First-principles data

r²SCAN+rVV10 predicts that the band of the Si-O stretch of O bonded to Hf and Si (mixed with the bend of OH bonded to Hf and Si; one mode per cell) at the reacting site after the step O-HfCl2(OH)* + H2O → O-HfCl(OH)2* + HCl (earlier: HfCl4 binds at O-H and loses Cl as HCl, then H2O replaces the grafted group's Cl with OH, releasing HCl) on SiO₂(101) (α-cristobalite, 4.9 single silanols/nm²) (in-plane cell area of 1.6 nm²) (remark: the product may have lower forms) has a mean internuclear distance r of the bonds taking part in the stretch of 1.615 Å, a Cartesian interatomic force constant along the bond of 25.1 eV/Å² and an assigned motion's contribution to the vibrational band of 32 %.